Calculations on Ba2SiTe2S2 in P2_1/m, No. 11 with r2SCAN+rVV10 yield a calculated bandgap of 1.85 eV.

With HSE06, we obtain for Ni(C2H3N)2Br2·4H2O in P21/c a calculated bandgap of 5.53 eV.

Calculations on Rb2Te5 in C2/m with HSE06 yield a calculated bandgap of 0.83 eV.

With HSEsol, we obtain for WAl12Sr7O24Se2 in Cm, No. 8 a calculated bandgap of 1.78 eV.

With r2SCAN, we obtain for Zn8Co4Sc in I4/mmm, No. 139 a calculated bandgap of 0.00 eV.

Calculations on Cd4OS3 in Pmn2_1, No. 31 with DD-RSH-CAM with spin-orbit coupling yield a calculated bandgap of 2.33 eV.

With r2SCAN+U, we obtain for ReNi12Ca7O32 in Cm, No. 8 a calculated bandgap of 0.90 eV.

With DD-r2SCANH with spin-orbit coupling, we obtain for LiGeTe2 in P-1 a calculated bandgap of 1.08 eV.

Calculations on GaIn2BiS6 in P2_1/m, No. 11 with HSE06 yield a calculated bandgap of 2.72 eV.

Calculations on Sr4LiB3N6 in Im-3m, No. 229 with r2SCAN yield a calculated bandgap of 2.59 eV.

With PBEsol, we obtain for UNbC2 in R-3m a calculated bandgap of 0.00 eV.

Calculations on Ge15RuTe8Se8 in P1, No. 1 with HSE06 yield a calculated bandgap of 0.76 eV.

Calculations on TbOBr in P4/nmm, No. 129 with HSE06 (remark: 4f levels left out) yield a calculated bandgap of 5.74 eV.

Calculations on Mn2CoLi3O6 in C2, No. 5 with r2SCAN yield a calculated bandgap of 1.05 eV.

Calculations on Ba2SbH in R-3m, No. 166 with HSE06 yield a calculated bandgap of 1.81 eV.

Calculations on Sn2Mn3 in Pnma, No. 62 with r2SCAN yield a calculated bandgap of 0.00 eV.